Simulation summary

Ni$_{2}$LaSrSb$_{2}$ (P-3m1) was studied in DFT (r2SCAN), where its La 5d orbital occupancy per atom equals 2.1, its barycentre of the filled part of the La 5d band referenced to the Fermi energy equals -2.30 eV, its La 4f orbital occupancy per atom equals 0.2, its barycentre of the filled part of the La 4f band referenced to the Fermi energy equals -1.33 eV, its Ni 3d orbital occupancy per atom equals 9.0 and its barycentre of the filled part of the Ni 3d band referenced to the Fermi energy equals -1.25 eV.
Au$_{2}$BaAs$_{4}$ (Fddd) was studied in r2SCAN+rVV10, where its Ba 5p orbital occupancy per atom equals 6.0, its DOS-weighted average of E − E$_{VBM}$ over occupied Ba 5p states equals -14.10 eV, its Au 5d orbital occupancy per atom equals 9.7, its DOS-weighted average of E − E$_{VBM}$ over occupied Au 5d states equals -4.50 eV, its As 4s orbital occupancy per atom equals 1.7 and its DOS-weighted average of E − E$_{VBM}$ over occupied As 4s states equals -10.82 eV.
Zn$_{3}$PtNi$_{4}$ (Pmma) was studied in DFT (r2SCAN), where its Ni 3d orbital occupancy per atom equals 9.0, its barycentre of the filled part of the Ni 3d band referenced to the Fermi energy equals -1.63 eV, its Pt 5d orbital occupancy per atom equals 9.2, its barycentre of the filled part of the Pt 5d band referenced to the Fermi energy equals -3.75 eV, its Zn 3d orbital occupancy per atom equals 10 and its barycentre of the filled part of the Zn 3d band referenced to the Fermi energy equals -7.40 eV.
Within r2SCAN+rVV10, EuCuCmTe$_{3}$ (Cmcm) is found to have a Cm 5f PDOS per atom integrated over occupied states of 7.2, a mean energy of filled Cm 5f states referenced to the top of the valence band of -4.13 eV, a Te 5s orbital occupancy per atom of 1.7, a DOS-weighted average of E − E$_{VBM}$ over occupied Te 5s states of -11.68 eV, a Te 5p orbital occupancy per atom of 4.5 and a DOS-weighted average of E − E$_{VBM}$ over occupied Te 5p states of -3.27 eV.
Within DFT (r2SCAN), MgAgF$_{3}$ (R-3) is found to have an Ag 4d orbital occupancy per atom of 10, a DOS-weighted average of E − E$_{VBM}$ over occupied Ag 4d states of -0.73 eV, a F 2p orbital occupancy per atom of 5.8 and a DOS-weighted average of E − E$_{VBM}$ over occupied F 2p states of -3.71 eV.
RhYGe$_{3}$ (P2/m) was studied in DFT (r2SCAN), where its Y 4d orbital occupancy per atom equals 2.0, its barycentre of the filled part of the Y 4d band referenced to the Fermi energy equals -2.52 eV, its Rh 4d orbital occupancy per atom equals 8.4, its barycentre of the filled part of the Rh 4d band referenced to the Fermi energy equals -3.06 eV, its Ge 4s orbital occupancy per atom equals 1.4 and its barycentre of the filled part of the Ge 4s band referenced to the Fermi energy equals -8.95 eV.
Within DFT (r2SCAN), Ac$_{2}$P$_{3}$N$_{7}$ (C2/c) is found to have an Ac 6d orbital occupancy per atom of 1.2, a DOS-weighted average of E − E$_{VBM}$ over occupied Ac 6d states of -2.81 eV, an Ac 5f orbital occupancy per atom of 0.4, a DOS-weighted average of E − E$_{VBM}$ over occupied Ac 5f states of -2.43 eV, a P 3p orbital occupancy per atom of 1.4 and a DOS-weighted average of E − E$_{VBM}$ over occupied P 3p states of -6.28 eV.
Within DFT (r2SCAN), KSbB$_{2}$O$_{6}$ (Cc) is found to have a B 2p orbital occupancy per atom of 1.1, a DOS-weighted average of E − E$_{VBM}$ over occupied B 2p states of -4.73 eV, an O 2p orbital occupancy per atom of 5.0 and a DOS-weighted average of E − E$_{VBM}$ over occupied O 2p states of -2.74 eV.
Within r2SCAN+rVV10, In$_{3}$TlBr$_{8}$ (C2/m) is found to have a Br 4p orbital occupancy per atom of 5.3 and a DOS-weighted average of E − E$_{VBM}$ over occupied Br 4p states of -1.86 eV.
Within r2SCAN+rVV10, C$_{11}$H$_{16}$N$_{4}$O$_{2}$S (P-1) is found to have a C 2p orbital occupancy per atom of 2.8, a DOS-weighted average of E − E$_{VBM}$ over occupied C 2p states of -5.23 eV, a H 1s orbital occupancy per atom of 0.6, a DOS-weighted average of E − E$_{VBM}$ over occupied H 1s states of -5.92 eV, an O 2p orbital occupancy per atom of 4.7 and a DOS-weighted average of E − E$_{VBM}$ over occupied O 2p states of -4.37 eV.
Within r2SCAN+rVV10, C$_{16}$H$_{15}$N$_{3}$OS (P-1) is found to have a C 2p orbital occupancy per atom of 2.8, a DOS-weighted average of E − E$_{VBM}$ over occupied C 2p states of -4.87 eV, a H 1s orbital occupancy per atom of 0.7, a DOS-weighted average of E − E$_{VBM}$ over occupied H 1s states of -5.65 eV, an O 2p orbital occupancy per atom of 4.3 and a DOS-weighted average of E − E$_{VBM}$ over occupied O 2p states of -4.80 eV.
Ga$_{2}$NiCo (P4/mmm) was studied in DFT (r2SCAN), where its Co 3d orbital occupancy per atom equals 8.0, its barycentre of the filled part of the Co 3d band referenced to the Fermi energy equals -1.88 eV, its Ni 3d orbital occupancy per atom equals 8.9, its barycentre of the filled part of the Ni 3d band referenced to the Fermi energy equals -2.24 eV, its Ga 4s orbital occupancy per atom equals 1.0 and its barycentre of the filled part of the Ga 4s band referenced to the Fermi energy equals -7.85 eV.
Within DFT (r2SCAN), Ni$_{5}$SrSb$_{2}$ (Immm) is found to have a Ni 3d orbital occupancy per atom of 9.0, a barycentre of the filled part of the Ni 3d band referenced to the Fermi energy of -1.63 eV, a Sb 5s orbital occupancy per atom of 1.7, a barycentre of the filled part of the Sb 5s band referenced to the Fermi energy of -10.20 eV, a Sb 5p orbital occupancy per atom of 3.8 and a barycentre of the filled part of the Sb 5p band referenced to the Fermi energy of -3.93 eV.
Within DFT (r2SCAN), CuPt$_{6}$Y$_{2}$B (R-3m) is found to have a B 2p orbital occupancy per atom of 2.6 and a barycentre of the filled part of the B 2p band referenced to the Fermi energy of -5.25 eV.
HgCu$_{2}$I$_{3}$Cl (Cm) was studied in r2SCAN+rVV10, where its Cl 3p orbital occupancy per atom equals 5.6 and its DOS-weighted average of E − E$_{VBM}$ over occupied Cl 3p states equals -4.16 eV.
Ni$_{3}$Te$_{2}$ (C2/m) was studied in r2SCAN+rVV10, where its Ni 3d orbital occupancy per atom equals 8.9, its barycentre of the filled part of the Ni 3d band referenced to the Fermi energy equals -1.98 eV, its Te 5s orbital occupancy per atom equals 1.8, its barycentre of the filled part of the Te 5s band referenced to the Fermi energy equals -12.17 eV, its Te 5p orbital occupancy per atom equals 4.3 and its barycentre of the filled part of the Te 5p band referenced to the Fermi energy equals -4.21 eV.
Within DFT (r2SCAN), CuIr$_{6}$Rh$_{5}$ (Immm) is found to have a Rh 4d orbital occupancy per atom of 8.1, a barycentre of the filled part of the Rh 4d band referenced to the Fermi energy of -3.42 eV, an Ir 5d orbital occupancy per atom of 7.9, a barycentre of the filled part of the Ir 5d band referenced to the Fermi energy of -3.57 eV, a Cu 3d orbital occupancy per atom of 9.7 and a barycentre of the filled part of the Cu 3d band referenced to the Fermi energy of -2.91 eV.
In$_{2}$AgCuPd$_{2}$Zr$_{2}$ (P-4m2) was studied in DFT (r2SCAN), where its Ag 4d orbital occupancy per atom equals 9.7, its barycentre of the filled part of the Ag 4d band referenced to the Fermi energy equals -5.53 eV, its In 5s orbital occupancy per atom equals 1.2, its barycentre of the filled part of the In 5s band referenced to the Fermi energy equals -6.40 eV, its In 5p orbital occupancy per atom equals 2.6 and its barycentre of the filled part of the In 5p band referenced to the Fermi energy equals -2.89 eV.
Within r2SCAN+rVV10, GeCl$_{2}$·2H$_{2}$O (P2$_{1}$/c) is found to have a H 1s orbital occupancy per atom of 0.4, a DOS-weighted average of E − E$_{VBM}$ over occupied H 1s states of -7.79 eV, a Cl 3p orbital occupancy per atom of 5.4 and a DOS-weighted average of E − E$_{VBM}$ over occupied Cl 3p states of -1.81 eV.
Within DFT (r2SCAN), Rb$_{3}$SiF$_{7}$ (P4/mbm) is found to have a Rb 4p orbital occupancy per atom of 6.0, a DOS-weighted average of E − E$_{VBM}$ over occupied Rb 4p states of -7.76 eV, a Si 3p orbital occupancy per atom of 0.6, a DOS-weighted average of E − E$_{VBM}$ over occupied Si 3p states of -5.18 eV, a F 2p orbital occupancy per atom of 5.7 and a DOS-weighted average of E − E$_{VBM}$ over occupied F 2p states of -2.74 eV.
Ta3Te2Se4 (P-6m2) was studied in r2SCAN+rVV10, where its Se 4p orbital occupancy per atom equals 4.4 and its barycentre of the filled part of the Se 4p band referenced to the Fermi energy equals -3.21 eV.
PaCe$_{2}$Sr$_{3}$N$_{6}$ (C2/m) was studied in DFT (r2SCAN), where its Pa 5f orbital occupancy per atom equals 1.5, its barycentre of the filled part of the Pa 5f band referenced to the Fermi energy equals -2.30 eV, its N 2p orbital occupancy per atom equals 4.2 and its barycentre of the filled part of the N 2p band referenced to the Fermi energy equals -2.66 eV.
SrPdPtAl5 (Imm2) was studied in DFT (r2SCAN), where its Pd 4d orbital occupancy per atom equals 9.3, its barycentre of the filled part of the Pd 4d band referenced to the Fermi energy equals -4.23 eV, its Pt 5d orbital occupancy per atom equals 9.1, its barycentre of the filled part of the Pt 5d band referenced to the Fermi energy equals -4.38 eV, its Al 3p orbital occupancy per atom equals 2.2 and its barycentre of the filled part of the Al 3p band referenced to the Fermi energy equals -3.34 eV.
Pd$_{2}$Ba$_{6}$S (P2$_{1}$/c) was studied in DFT (r2SCAN), where its Ba 5p orbital occupancy per atom equals 6.0, its barycentre of the filled part of the Ba 5p band referenced to the Fermi energy equals -14.43 eV, its Pd 4d orbital occupancy per atom equals 9.7, its barycentre of the filled part of the Pd 4d band referenced to the Fermi energy equals -2.67 eV, its S 3p orbital occupancy per atom equals 5.5 and its barycentre of the filled part of the S 3p band referenced to the Fermi energy equals -3.78 eV.